First-principles data

monoclinic Ba3RhSn3 in C2/m
functional: DFT-r2SCAN
avg. Bader charge (Ba): 1.18 e
avg. Bader charge (Rh): -1.06 e
avg. Bader charge (Sn): -0.83 e

Y5ZnSi2 in I4/mcm
functional: DFT-r2SCAN
plasma energy ħω_p: 1.86 eV
RMS Fermi velocity: 2.16 ×10⁵ m/s
ρ0λ product: 32.8 ×10⁻¹⁶ Ω m²
minimum plasma frequency: 1.43 eV
maximum Drude plasma frequency: 2.05 eV
ρλ product along the best axis: 27.6 ×10⁻¹⁶ Ω m²

pyrite-type SiN2
functional: r2SCAN shifted to the HSE06 gap
refractive index in the long-wavelength limit: 2.21
electronic dielectric constant: 4.86
index of refraction n for 589 nm light: 2.23
Abbe number: 65
direct absorption edge (α = 1 μm⁻¹): 7.55 eV
calculated absorption threshold measured from the band-gap energy: 0.81 eV

orthorhombic ScCu6Ga6 in Immm
functional: DFT-r2SCAN
formation enthalpy: -0.28 eV/atom

orthorhombic YZn3As3 in Ama2
functional: DFT-r2SCAN
convex hull distance ΔE_hull: 0.0 meV/atom
cohesive energy: 3.13 eV/atom
ρ_calc: 5.70 g/cc

orthorhombic Hf2ZrIr3 in Cmmm
functional: DFT-r2SCAN
average Bader volume per Hf atom: 12.2 Å^3
average Bader volume per Zr atom: 13.1 Å^3
average Bader volume per Ir atom: 22.6 Å^3

orthorhombic Mg2(SeO3)F2 in Pnma
functional: DFT-r2SCAN
elastic tensor component C44: 52.3 GPa
elastic tensor component C55: 49.4 GPa
elastic tensor component C66: 56.6 GPa

tetragonal Y2Ir4AlGe3 in P-4m2
functional: DFT-r2SCAN
σ_abs/V for a small spherical nanoparticle in water at λ = 400–700 nm: 17 μm²/μm³
σ_abs/V for a small spherical nanoparticle in water at λ = 700–1350 nm: 6.4 μm²/μm³

orthorhombic ZnFeF4 in Cmmm
functional: r2SCAN+U
pressure coefficient of the band gap dE_g/dP: 18.2 meV/GPa
calculated volume deformation potential of the band gap aV: -2.09 eV
calculated slope of the minimum direct gap vs. ln(V/V0): -2.03 eV
slope of ln(magnetic moment) vs. ln(volume): 0.00
bulk modulus B: 115 GPa

monoclinic Cs3Rb2KI6 in C2/m
functional: r2SCAN+rVV10
electron effective mass m*: 0.35 m0

monoclinic NaCa2BiCl8 in P2/m
functional: r2SCAN+rVV10
hole effective mass at 12° from [10−1]: 1.3 m0
hole effective mass at 15° from [101]: 2.3 m0
hole effective mass along the b axis: 4.0 m0

NaOH in Pbcm
functional: DFT-r2SCAN
O–H nearest-neighbor distance: 0.97 Å
Na–O nearest-neighbor distance: 2.34 Å

monoclinic Y2PtGa in P21/m
functional: DFT-r2SCAN
n(Y 4d) per atom summed over filled states: 2.0
Y 4d-band center vs. EF (occupied states): -2.15 eV
n(Pt 5d) per atom summed over filled states: 8.9
Pt 5d-band center vs. EF (occupied states): -3.50 eV
n(Ga 4s) per atom summed over filled states: 1.3
Ga 4s-band center vs. EF (occupied states): -6.24 eV

Li2PbGeBr6 in R3
functional: r2SCAN+rVV10
EFG tensor eigenvalue Vzz for Pb: -3.86 ×10²¹ V/m²
(Vxx − Vyy)/Vzz at the Pb site: 0.00
EFG tensor eigenvalue Vzz for Ge: -2.30 ×10²¹ V/m²
(Vxx − Vyy)/Vzz at the Ge site: 0.00
absolute value of the nuclear quadrupole coupling constant of germanium: 10.9 MHz
highest Ge NQR frequency: 1.82 MHz

MgPd3Zn2 in P4/mmm
functional: DFT-r2SCAN
σ_abs/V for a small spherical nanoparticle in water at λ = 400–700 nm: 26 μm²/μm³
σ_abs/V for a small spherical nanoparticle in water at λ = 700–1350 nm: 4.8 μm²/μm³

tetragonal SrLa2SnC in P4/mmm
functional: DFT-r2SCAN
(ρλ)_max (worst transport axis): 102 ×10⁻¹⁶ Ω m²

rhombohedral Cs2Rb2CdP2 in R-3m
functional: r2SCAN+rVV10
mean atomic volume: 42.0 Å^3/atom

monoclinic C12H8MnN2O4 in C2/c
functional: r2SCAN+rVV10
largest sphere-integrated spin magnetic moment: 4.17 μB

trigonal AuBiAs in P3m1
functional: DFT-r2SCAN
L*: 94
CIE a*: 0.00
CIELAB b* (+ yellow, − blue): 1
C*ab: 1

monoclinic La2CuFeO6 in P21/c
functional: r2SCAN+U shifted to the HSE06 gap
RI (589 nm, ⊥ bc plane): 3.83
RI at 589 nm (along c): 3.81
real part of the refractive index for E ∥ b at 589 nm: 4.23

orthorhombic manganese tetraboride in Immm
functional: DFT-r2SCAN
formation enthalpy: -0.22 eV/atom

hexagonal Mg(SH)I in P63mc
functional: r2SCAN+rVV10
absolute value of the nuclear quadrupole coupling constant of hydrogen: 0.147 MHz
highest H NQR frequency: 0.110 MHz
EFG tensor eigenvalue Vzz for S: 14.8 ×10²¹ V/m²
(Vxx − Vyy)/Vzz at the S site: 0.00
absolute value of the nuclear quadrupole coupling constant of sulfur: 24.9 MHz
highest S NQR frequency: 12.4 MHz

monoclinic Ta4NbMo in C2/m
functional: DFT-r2SCAN
plasma energy ħω_p: 6.79 eV
RMS Fermi velocity: 5.39 ×10⁵ m/s
ρ0λ product: 6.03 ×10⁻¹⁶ Ω m²
minimum plasma frequency: 5.14 eV
maximum Drude plasma frequency: 7.64 eV
ρλ product along the best axis: 4.63 ×10⁻¹⁶ Ω m²

monoclinic YMnSi2 in P21/m
functional: DFT-r2SCAN
remark: metallic, and in good metals electrons carry most of the heat
K/G: 1.43
speed of longitudinal sound waves: 6.32 km/s
transverse sound velocity: 3.80 km/s
mean sound velocity vm: 4.20 km/s
TD: 483 K
κL,min: 1.2 W/mK